First-principles data

crystal & space group & case & theory & cell volume per atom [Å³ per atom] \\
\hline
ordered Ru3Al2Si0.5Ge0.5 & C2/m & [100] axis strained uniaxially by +0.5% & DFT-PBEsol & 13.0 \\
La5SbBi4 & I4/m & [001] axis strained uniaxially by +2% & DFT-r2SCAN & 37.1 \\
SnZnO2 & P21/m & P = 5 GPa & rev-vdW-DF2 & 14.0 \\
NiAu2 & C2/m & P = 16 GPa & EAM (force field) & 13.8 \\